Simulation summary

Formula & Theory & Mixing energy relative to Au and Ag in the Fm-3m structure [meV atom⁻¹] \\
\hline
L12 AgAu$_{3}$ & EAM (force field) & -3.974 \\